According to ωB97M-V//r2SCAN+rVV10, the reaction O-H* + HfI4 → O-HfI3* + HI (first ligand exchange) on (0001)-oriented α-Al2O3 with a hydroxylated surface, 15.3 bridge-bonded OH per nm² (A = 1.37 nm² per surface cell) (remark: r2SCAN+rVV10 missed its lab check on barriers; a lower path may exist) has an apparent activation energy (TS relative to the separated reactants) of -1.26 eV and a barrier for the back reaction of the adsorbed products of 0.91 eV. According to r2SCAN+rVV10, the reaction [C4H7O]* + Hf(MeCp)2Me(OMe) → Me* + [C4H7O]Hf(MeCp)2(OMe)* (Hf(MeCp)2Me(OMe) = methoxo(methyl)bis(methylcyclopentadienyl)hafnium) at a full inhibitor layer of butanal (bound by butanal → C4H7O* + ½ H2; 4.0 per nm²) on clean (110) facet of W (A = 1.48 nm² per cell) (remark: not checked against measurements; from a constrained structure, not a true saddle) has an apparent barrier (transition state vs. separated reactants) of 1.71 eV and an ETS − EIS, with the adsorbed state as initial state (IS) of 2.49 eV. At the HSE06-D3(BJ)//r2SCAN+rVV10 level, the reaction O-H* + MoO2Cl2 → O-MoO2Cl* + HCl at a full inhibitor layer of (dimethylamino)trimethylsilane (bound by SiMe3(NMe2) + H* → SiC3H9* + C2H7N; 2.0 per nm²) on β-Si3N4(0001) with 6.0 OH and 6.0 NH per nm² (1.50 nm² cell) (remark: not checked against measurements; from a constrained structure, not a true saddle; the slab has a lower form) shows an apparent barrier (transition state vs. separated reactants) of 0.62 eV and an ETS − EIS, with the adsorbed state as initial state (IS) of 1.12 eV. At the PBE0-D3(BJ) on r2SCAN+rVV10 geometries level, the reaction Si-O + CH3OH → Si-OCH3 + H-O of one molecule with one Si-O bond in amorphous phase of SiO2 (attack on Si bonded to 4 O, cleaving one typical 1.62 Å bond to O that bridges 2 Si at 142°) (remark: barely checked against measurements; a learned potential made the glass; probably about 0.2 eV too low, to judge by coupled cluster on molecules) shows an E(TS) − E(free molecule) − E(empty glass) of 1.41 eV and a barrier height from the molecule's lowest-energy configuration adjacent to the bond of 1.87 eV. According to optB88-vdW//r2SCAN+rVV10, the reaction [C2H3O2]* + AlMe2(OiPr) → Me* + [C2H3O2]AlMe(OiPr)* (AlMe2(OiPr) = isopropoxodimethylaluminium) at a full inhibitor layer of acetic acid (bound by AcOH → C2H3O2* + ½ H2; 6.7 per nm²) on clean (111) facet of Cu (A = 1.48 nm² per cell) (remark: not checked against measurements; from a constrained structure, not a true saddle) has an apparent barrier (transition state vs. separated reactants) of -0.01 eV and an ETS − EIS, with the adsorbed state as initial state (IS) of 0.65 eV. At the optB88-vdW//r2SCAN+rVV10 level, the reaction Hf(MeCp)2Me(OMe) → C14H19HfO* + H* (by C-H scission; Hf(MeCp)2Me(OMe) = methoxo(methyl)bis(methylcyclopentadienyl)hafnium) at a full inhibitor layer of (dimethylamino)trimethylsilane (bound by SiMe3(NMe2) → SiC5H14N* + ½ H2; 1.9 per nm²) on bare Ru(0001) (1.57 nm² cell) (remark: not checked against measurements; an unconfirmed saddle; the inhibitors move aside, over an unknown barrier) shows an apparent barrier (transition state vs. separated reactants) of 0.24 eV, an ETS − EIS, with the adsorbed state as initial state (IS) of 1.09 eV and an inhibitor-induced shift in transition-state energy (inhibited minus uninhibited surface, each at its best site) of 1.81 eV. According to optB88-vdW//r2SCAN+rVV10, the reaction [C4H3S]* + Ru(tmm)(CO)3 → [C4H3S]Ru(tmm)(CO)2* + CO (Ru(tmm)(CO)3 = tricarbonyl(trimethylenemethane)ruthenium) at a full inhibitor layer of thiophene (bound by thiophene → C4H3S* + ½ H2; 3.9 per nm²), less one molecule per cell, on bare TiN(100) (1.78 nm² cell) (remark: not checked against measurements; an unconfirmed saddle) has an apparent barrier (transition state vs. separated reactants) of 0.70 eV and an ETS − EIS, with the adsorbed state as initial state (IS) of 2.01 eV. At the r2SCAN on r2SCAN+rVV10 geometries level, the reaction Hf-O + H2O → Hf-OH + H-O of one molecule with one Hf-O bond in amorphous phase of HfO2 (for cleavage of one 1.92 Å bond chosen for its low transition- and final-state energies, with attack on Hf bound to 7 O and the leaving O bridging 2 Hf at 113°) (remark: barely checked against measurements; a learned potential made the glass; other bonds change too; probably about 0.2 eV too low, to judge by coupled cluster on molecules; the search is unsure in glasses with a metal; the attacked bond doesn't fully break) shows an E(TS) − E(free molecule) − E(empty glass) of -0.82 eV and a barrier height from the molecule's lowest-energy configuration adjacent to the bond of 0.21 eV. At the PBE0-D3(BJ) on r2SCAN+rVV10 geometries level, the reaction Al-O + H2O → Al-OH + H-O of one molecule with one Al-O bond in amorphous MgAl2O4 (at one 1.78 Å bond picked as typical, with the attacked Al bonded to 4 O, and the leaving O to 3 Al at angles of 112° and 117° to the bond) (remark: barely checked against measurements; a learned potential made the glass; other bonds change too; probably about 0.2 eV too low, to judge by coupled cluster on molecules; the search is unsure in glasses with a metal; the attacked bond doesn't fully break; a higher saddle may lie on the way) shows an E(TS) − E(free molecule) − E(empty glass) of 1.40 eV. According to HSE06-D3(BJ)//r2SCAN+rVV10, the reaction O-H* + Ru(tmm)(CO)3 → O-Ru(CO)3(tmm·H)* (Ru(tmm)(CO)3 = tricarbonyl(trimethylenemethane)ruthenium) at a full inhibitor layer of trimethoxy(propyl)silane (bound by Si(nPr)(OMe)3 + H* → SiC5H13O2* + CH4O; 1.6 per nm²) on amorphous Ta2O5 with 4.7 OH per nm² (1.27 nm² cell) (remark: not checked against measurements; a higher saddle may lie on the way; an unconfirmed saddle; one patch of a glass that a learned potential made; the slab has a lower form) has an apparent barrier (transition state vs. separated reactants) of 0.79 eV, an ETS − EIS, with the adsorbed state as initial state (IS) of 1.53 eV and an inhibitor-induced shift in transition-state energy (inhibited minus uninhibited surface, each at its best site) of 0.65 eV.